Calculated properties

Compound & Space group & Case & Theory & Result \\
\hline
orthorhombic Co1 Pd1 & Pmmn, #59 & (100) facet, d$_{slab}$ = 6.6 Å & PBEsol & density of states within about 0.2 eV of the Fermi level 1.124 states/eV per atom; spin polarisation near the Fermi level -69.59 %; largest spin moment on one atom 2.042 μB \\
cubic Al1 N4 Ti3 & P$\bar{4}$3m, #215 & - & PBEsol & density of states within about 0.4 eV of the Fermi level 0.520 states/eV per atom \\